{"compound": "gaseous TaFCl4⁻", "system": "doublet, anion of: tetrachlorofluorotantalum", "method": "ωB97X-D3(BJ)", "∠(Cl–Ta–F)_max [deg]": 124}